Computed values

## hexagonal La$_{3}$CuSiS$_{7}$ (space group P6$_{3}$), $\mathrm{Si_{Cu}}$, optimal growth conditions for forming the defect
r²SCAN with HSE06 band edges results
remark: further charges may be stable
formation energy with Fermi level in mid gap: 0.87 eV

## Lu$_{0.5}$Bi$_{1.5}$Ru$_{2}$O$_{7}$ (space group Fd$\bar{3}$m), configurationally random alloy
r²SCAN results
volume: 12 Å³/atom

## Ba2P6O17 (space group P21), (10-1) surface, ending in O (out of BaO) over half a plane of O, half a plane of O, P, O, Ba (out of BaO) and O, from the bulk band edges
HSE results
ionization energy: 10.0 eV

## orthorhombic HfZrO$_{4}$ (hafnium zirconate) (space group Cmmm), $\mathrm{Cu_{Hf}}$
r²SCAN with HSE06 band edges results
transition level above valence band (-1/-2): 1.83 eV
transition level below conduction band (-1/-2): 3.46 eV
transition level above valence band (-2/-3): 3.48 eV
transition level below conduction band (-2/-3): 1.81 eV

## tetragonal Sr$_{2}$FeCrAsO$_{3}$ (space group P4/nmm), neutral $\mathrm{V_{Cr}}$, Cr-rich conditions
r²SCAN results
unrelaxed formation energy: 7.40 eV

## rhombohedral BaHf(BO$_{3}$)$_{2}$ (space group R$\bar{3}$c)
r²SCAN with HSE06 band edges results
remark: only lower bounds
p type limit above valence band: 0.90 eV
n type limit below conduction band: 1.36 eV

## diamond (carbon), ($\mathrm{P_{C}}$–$\mathrm{S_{C}}$) defect complex
HSE results
remark: P_C–S_C(+3) may not be converged
transition level above valence band (+3/+2): 1.01 eV
transition level below conduction band (+3/+2): 4.30 eV

## monoclinic Y$_{2}$Mo$_{4}$O$_{15}$ (space group P2$_{1}$/c), $\mathrm{Co_{Mo}}$, Wyckoff position 4e at (0.12, 0.1, 0.16)
r²SCAN with HSE06 band edges results
unpaired electrons (charge +2): 5
unpaired electrons (charge 0): 3
unpaired electrons (charge -1): 4
unpaired electrons (charge -2): 5
unpaired electrons (charge -3): 4

## Sr5Mo2N7 (space group P-1), N vacancy, site 2i at 0.47 0.35 0.42
DD-RSH-CAM results
remark: further charges may be stable
transition level above valence band (+1/0): 2.10 eV
transition level below conduction band (+1/0): 0.56 eV

## ZnSe (zinc monoselenide), interstitial He diffusion, neutral
RPA+ on r²SCAN's orbitals results
remark: this method missed its lab check
migration barrier (in all three dimensions): 0.65 eV

## AlN (aluminium nitride), ($\mathrm{Be_{Al}}$–$\mathrm{H_{i}}$) defect complex
r²SCAN results
metastable transition level above valence band (-1/-2): 2.42 eV

## monoclinic KCr$_{5}$S$_{8}$ (space group C2/m), (9 1 $\bar{1}$) face, KCr$_{5}$S$_{8}$-terminated, with KCr$_{5}$S$_{8}$ beneath, from the bulk band edges
r²SCAN results
ionization energy: 5.1 eV

## MgAl2Se4 (space group R-3m), Se on Al's site, in the growth that favours it most
r²SCAN+rVV10 with HSE06 band edges results
remark: further charges may be stable
formation energy with Fermi level in mid gap: 0.97 eV

## rhombohedral Ca$_{4}$Ag$_{3}$Sn (space group R$\bar{3}$m), (0001) face, Ag-terminated, with Ca, Ag, Ca and Sn beneath
r²SCAN results
work function: 3.1 eV

## tetragonal Zn$_{3}$BeS$_{4}$ (space group I$\bar{4}$2m), $\mathrm{V_{S}}$
r²SCAN with HSE06 band edges results
remark: further charges may be stable
emission width at 300 K (electron capture at charge +2): 0.52 eV

## GaN (gallium mononitride), ($\mathrm{F_{N}}$–$\mathrm{Li_{Ga}}$) defect complex
HSE results
net spin moment (charge +1): 1 μB
net spin moment (charge 0): 0 μB